With HSE06 on r2SCAN geometries, we obtain for a Ga atom (bonded to 4 O; to 5 O without the defect; 3.24 Å from the defect) at an O vacancy (charge 0; the missing O was bonded to 1 In, 1 Ga and 1 Zn; nearest metals Zn at 1.3 Å, Ga at 2.0 Å, In at 2.4 Å, Ga at 3.2 Å and Ga at 3.5 Å) in melt-quenched amorphous InGaZnO₄ (quench rate 270 K/ps) (remark: such values missed their lab check; a learned potential made the glass) a ⁷¹Ga C_Q of 17.2 MHz.